First-principles data

r2SCAN + T-matrix and Boltzmann transport gives an interstitial B atom in alpha-Ge (-1 charge state, excluding phonon scattering by free carriers) (remark: this method missed its lab check on dopants that give free carriers; rough, as its electronic state depends on the k-points) a phonon thermal conductivity at 300 K and a defect density of 1 × 10¹⁷ cm⁻³ of 60.2 W m⁻¹ K⁻¹, a lattice thermal conductivity κ_L (300 K, 1e18 defects/cm³) of 59.0 W m⁻¹ K⁻¹, a lattice thermal conductivity κ_l (300 K, 1e19 defects/cm³) of 50.5 W m⁻¹ K⁻¹, a phononic thermal conductivity at 300 K with 1 × 10²⁰ defects per cubic centimeter of 28.3 W m⁻¹ K⁻¹ and a κ_lat(300 K) at a defect concentration of 1×10²¹ cm⁻³ of 9.73 W m⁻¹ K⁻¹. LAK on r2SCAN geometries predicts that an O atom (bonded to 4 In; 2.02 Å from the defect) at interstitial H (charge +1; as a hydroxyl; nearest metals In at 2.4 Å, In at 2.4 Å, In at 2.5 Å, In at 2.7 Å and In at 3.5 Å) in amorphous In2O3 (remark: such values missed their lab check; a learned potential made the glass; the structure isn't a minimum in HSE06) has a C_Q(¹⁷O) of 1.88 MHz. LAK with a full core hole on r2SCAN geometries predicts that an O atom (neighbours In at 2.13 Å (which has 6 O), In at 2.27 Å (6 O), In at 2.28 Å (6 O), In at 2.35 Å (6 O)) in amorphous In-Ga-Zn oxide (In:Ga:Zn = 4:1:1) (defect-free, quenched sample 5, 1 eV broadening, energy scale calibrated to ZnO's measured peak) (remark: such values missed their lab check; a learned potential made the glass) has an O K-edge absorption onset at a cross section of 0.25 Mb of 531.21 eV, an O K-edge absorption centroid position in the 528–548 eV window of 537.84 eV, a X-ray absorption peak energy E_p (O K edge, 1st of 2 peaks) of 532.8 eV and a hν at the 2nd of 2 O K-edge absorption maxima of 539.2 eV. HSE06 gives a defect pair of Al at the Si position and B at the Si position in hafnon (HfSiO4) (charge -1, spin 1/2, about Cs symmetry, nucleus: O with 1 B at 1.62 Å and 2 Hf at 2.31 to 2.36 Å, with the most spin) a spin-up minus spin-down p occupation in the atom's PAW sphere of 0.679 electrons. PBEsol on r2SCAN+rVV10 geometries predicts that an unsupported w-ZnO(10-10) film (P6_3mc, 6 cation layers) (2×1, no adsorbates, 1 Ga_Zn + 1 N_O / 34 Å², dopants mid-film) (remark: not checked against measurements) has a solution energy (taking up β-Ga2O3 and NH3 and giving off wurtzite ZnO and H2O) of 1.215 eV per Ga and an absolute change on doping in the vacuum-level difference between the two faces of 0.38 eV. r2SCAN+rVV10 predicts that one H2O molecule in amorphous Na2Si2O5 (at one cell's bottleneck, in a ring of 1 Na, 5 Si and 6 O atoms, centred 2.21 Å from the nearest atom of the undisturbed glass, closest contact H to O 1.58 Å, at the transition state) (remark: a learned potential made the glass; for the intact gas, which may also react with the glass; a lower path may be missing) has a 7th highest harmonic frequency of the guest (host atoms fixed) of 390 cm^-1 and a 8th highest harmonic frequency of the guest (host atoms fixed) of 310 cm^-1. PBEsol on HSE06 geometries predicts that a defect pair of Al at the Hf position and Al at the Hf position in ordered Hf0.5Zr0.5O2 (Pc, no. 7) (polar orthorhombic phase, Hf and Zr in alternate (001) planes, charge -1, spin 1/2, about C1 symmetry, nucleus: O with 1 Al at 1.86 Å, 1 Zr at 2.17 Å and 1 Hf at 2.26 Å, 2.86 Å from the atom with the most spin) (remark: this charge is never the stable one) has an isotropic part of the ¹⁷O hyperfine tensor of -4.95 MHz, a uniaxial hyperfine constant b of the oxygen-17 nucleus (A∥ = a + 2b) of -8.35 MHz, a ¹⁷O quadrupolar coupling constant C_Q of 2.08 MHz and a Voronoi spin population of the atom of 0.052 electrons. r2SCAN+rVV10 predicts that a C atom (bonded to 2 H, C and Al; C-C 1.54 Å, C-Al 1.96 Å) of intact adsorbed AlEt3 on amorphous HfO2 with a surface fluorine density of 6.7 nm⁻² (0.84 nm⁻² coverage) (remark: one small patch, and a learned potential made the glass; the surface is metastable, as it has a lower form) has an internuclear distance of the carbon-hydrogen bond of 1.10 Å and a height h above the top non-H atom of the adsorbate-free slab of -0.1 Å. transition-state theory on r2SCAN+rVV10 gives the reaction O-AlCl2* + H2O2 → O-AlCl(OOH)* + HCl (co-reactant's ligand exchange; following O-H* + AlCl3 → O-AlCl2* + HCl; the grafted Al is bonded to one O and one OH of the surface) on α-cristobalite SiO2(101) with a single-silanol density of 4.9 nm⁻² (cell area 1.63 nm²) (remark: this method missed its lab check on barriers; a higher saddle may lie on the way) a log10 reaction rate (s⁻¹ per free site, from the gas, 1 Torr, 200 °C) of -1.4, a log10 reaction rate (s⁻¹ per free site, from the gas, 1 Torr, 300 °C) of -1.0, a log10 reaction rate (s⁻¹ per free site, from the gas, 1 Torr, 400 °C) of -0.6, a log10 k for the surface reaction of the adsorbed reactant (k in s⁻¹, 100 °C) of -3.9, a log10 k for the surface reaction of the adsorbed reactant (k in s⁻¹, 200 °C) of -0.5 and a log10 k for the surface reaction of the adsorbed reactant (k in s⁻¹, 300 °C) of 1.8. HSE06+D3(BJ) predicts that a near-interfacial O_i defect in the a-HfO2/single-layer WSe2 heterostructure (6.8 Å inside a-HfO2 from interface 2, Hf coordination number 3 (q = 0) and 3 (q = -2)) (remark: one site in one model; the defect moves or rebonds away from this site) has a total spin magnetic moment (q = 0) of 0.00 Bohr magnetons, a length of the shortest bond formed by the O atom, with Hf, charge state 0 of 1.967 Å and an IAO charge on the oxygen atom (q = 0) of -0.81 e. r2SCAN+rVV10//rev-vdW-DF2 predicts that Rh(acac)(cod) adsorbed on Rh(100) (acac: acetylacetonate, cod: 1,5-cyclooctadiene) (remark: the same calculation in rev-vdW-DF2 missed its lab check; some starts fell apart, so it may be short-lived) has a surface binding energy of the adsorbate, E_b (negative if bound) of -4.00 eV and a ΔE_form (ref. Rh(s), CH4(g), H2O(g), H2(g)) of 11.15 eV. r²SCAN predicts that the oxygen vacancy near the interface between amorphous Al2O3 and ZnO(11-20) (0.8 Å from interface 2 in a-Al2O3, coordinated by 2 Al and 1 Zn) (remark: one site in one model; one charge is only metastable; not converged with the cell's size; the same calculation in HSE06 missed its lab check) has a Fermi level position above the ZnO VBM where the stable charge state changes between +1 and 0 of 1.37 eV.